Simulation summary

Compound	Space group	Case	experiment	Method	Remark	Result
C38-type AlMnGe	-	ε_[001] = +2%, uniaxial	-	DFT-HSE06	doubtful	lowest optical-branch frequency at the BZ center (negative for an imaginary mode) 110.4 cm-1
TiV4C4	I4/m, no. 87	-	-	DFT-r2SCAN	-	lowest optical-branch frequency at the BZ center (negative for an imaginary mode) 212.4 cm-1
cubic pyrochlore Ta2Ca2O7	-	-	-	r²SCAN+D3(BJ)-ATM	-	lowest optical-branch frequency at the BZ center (negative for an imaginary mode) 55.89 cm-1; mean clamped-ion dielectric constant 4.497; long-wavelength index of refraction (isotropic average) 2.120; ne − no 0.000
FrLuSe2	P63/mmc	-	-	DFT-PBEsol	-	lowest optical-branch frequency at the BZ center (negative for an imaginary mode) 30.21 cm-1; mean clamped-ion dielectric constant 6.262; long-wavelength index of refraction (isotropic average) 2.502; ne − no -0.113
Zn2Ni3Mo	P4/mmm, no. 123	-	-	DFT-r2SCAN	-	lowest optical-branch frequency at the BZ center (negative for an imaginary mode) 109.2 cm-1
SnV2	I4/mmm, no. 139	at 9 GPa	-	DFT-r2SCAN	-	lowest optical-branch frequency at the BZ center (negative for an imaginary mode) 201.2 cm-1
Al2AgCuCo4	Cmmm, no. 65	-	-	EAM (force field)	-	lowest optical-branch frequency at the BZ center (negative for an imaginary mode) 71.38 cm-1
rock-salt CdS	-	biaxial ε∥ = -0.5%, (110) plane	-	HISS	-	lowest optical-branch frequency at the BZ center (negative for an imaginary mode) 127.0 cm-1
In3HfN4	Pm-3m, no. 221	biaxial ε∥ = +0.8%, (110) plane	-	GFN1-xTB (tight binding)	-	lowest optical-branch frequency at the BZ center (negative for an imaginary mode) -196.9 cm-1
wurtzite ZnO	P63mc	+1% uniaxial strain along [1-100], other dimensions held	-	HISS	-	lowest optical-branch frequency at the BZ center (negative for an imaginary mode) 104.7 cm-1
1T-SiTe2	-	ε_[11-20] = -2%, uniaxial	-	BEEF-vdW	-	lowest optical-branch frequency at the BZ center (negative for an imaginary mode) 77.19 cm-1
BeMg4Se5	I-4	-	-	MACE-MPA-0 (machine-learned potential)	-	lowest optical-branch frequency at the BZ center (negative for an imaginary mode) 88.09 cm-1
TiCs2F4Cl2	C2/m, no. 12	at 2 GPa	-	DFT-HSE06	-	lowest optical-branch frequency at the BZ center (negative for an imaginary mode) 36.42 cm-1
YC8	P6/mmm, no. 191	-	-	DFT-PBEsol	-	lowest optical-branch frequency at the BZ center (negative for an imaginary mode) 154.8 cm-1
GeSiO4	Cmmm	at 9 GPa	-	DFT-r2SCAN	-	lowest optical-branch frequency at the BZ center (negative for an imaginary mode) 183.3 cm-1; average κL at 300 K 69.42 W m⁻¹ K⁻¹; direction-averaged lattice contribution to the thermal conductivity at 300 K with every element isotopically pure 73.78 W m⁻¹ K⁻¹
Ga2CuAgTe3S	Cm, no. 8	(001)-plane biaxial strain: +3%, cell clamped out of plane	-	PET-MAD-S 1.6+D3(BJ) (machine-learned potential)	-	lowest optical-branch frequency at the BZ center (negative for an imaginary mode) 53.25 cm-1
Mg2SiO4	I-42d, no. 122	at 3 GPa	Mg2SiO4 (forsterite) at ambient pressure: refractive index = 1.67 (at 589 nm, single value for birefringent crystal); Mg2SiO4 (forsterite, Pnma) at ambient pressure: size of the birefringence = 0.035 (at 589 nm)	DFT-r2SCAN	-	lowest optical-branch frequency at the BZ center (negative for an imaginary mode) 144.8 cm-1; mean clamped-ion dielectric constant 2.679; long-wavelength index of refraction (isotropic average) 1.637; ne − no -0.016
Ga5N2P3	R3m	-	-	PET-MAD-S 1.6 (machine-learned potential)	-	lowest optical-branch frequency at the BZ center (negative for an imaginary mode) 62.98 cm-1
PtLaAs	I4_1md, no. 109	-	-	DFT-PBEsol	-	lowest optical-branch frequency at the BZ center (negative for an imaginary mode) 39.09 cm-1
Sr5BaSSe3Te2	Cm, no. 8	uniaxially strained by -2.4% along [100], zero transverse strain	-	DFT-r2SCAN	-	lowest optical-branch frequency at the BZ center (negative for an imaginary mode) 49.98 cm-1
RbTlSe	R3m	-	-	PET-OMAD-S (machine-learned potential)	-	lowest optical-branch frequency at the BZ center (negative for an imaginary mode) 65.35 cm-1
AgAu4Ni	P4/mmm, no. 123	strained +4.5% in shear between [100] and [001]	-	EAM (force field)	-	lowest optical-branch frequency at the BZ center (negative for an imaginary mode) 42.40 cm-1
Zr2BC	Amm2, no. 38	-	-	DFT-PBEsol	-	lowest optical-branch frequency at the BZ center (negative for an imaginary mode) 200.0 cm-1
paramontroseite VO2	Pnma, no. 62	biaxial ε∥ = +2%, (001) plane	-	DFT-PBEsol	-	lowest optical-branch frequency at the BZ center (negative for an imaginary mode) -58.47 cm-1
ordered Ga0.8Al0.2Sb	R3m, no. 160	-	-	PET-MAD-S 1.6+D3(BJ) (machine-learned potential)	-	lowest optical-branch frequency at the BZ center (negative for an imaginary mode) 32.56 cm-1; average κL at 300 K 38.28 W m⁻¹ K⁻¹; κL (⊥ c, 300 K) 41.57 W m⁻¹ K⁻¹; lattice thermal conductivity κL along c at 300 K 31.72 W m⁻¹ K⁻¹; direction-averaged lattice contribution to the thermal conductivity at 300 K with every element isotopically pure 39.03 W m⁻¹ K⁻¹
TiS	P63/mmc	-1.6% biaxial strain in the (10-10) plane	-	MACE-MPA-0 (machine-learned potential)	-	lowest optical-branch frequency at the BZ center (negative for an imaginary mode) 207.3 cm-1
RuNb2	P-3m1, no. 164	at 2 GPa	-	DFT-r2SCAN	-	lowest optical-branch frequency at the BZ center (negative for an imaginary mode) 173.2 cm-1
Pt3Al	Pm-3m	+1.6% biaxial strain in the (110) plane	-	MEAM (force field)	-	lowest optical-branch frequency at the BZ center (negative for an imaginary mode) 120.7 cm-1
WTa2N3	P-62c, no. 190	-	-	DFT-r2SCAN	-	lowest optical-branch frequency at the BZ center (negative for an imaginary mode) 110.1 cm-1
CdNa2Cl4	Cmmm, no. 65	in the Na2CdBr4 lattice	-	DFT-PBEsol	-	lowest optical-branch frequency at the BZ center (negative for an imaginary mode) 49.19 cm-1; mean clamped-ion dielectric constant 2.563; long-wavelength index of refraction (isotropic average) 1.601
BiCsS2	R-3m, no. 166	-	-	DFT-PBEsol	-	lowest optical-branch frequency at the BZ center (negative for an imaginary mode) 43.55 cm-1
ThSrCl6	R-3, no. 148	-	-	SevenNet-0 (machine-learned potential)	doubtful: it relaxed to a cell whose proportions differ from the given one's by over 8%	lowest optical-branch frequency at the BZ center (negative for an imaginary mode) 40.42 cm-1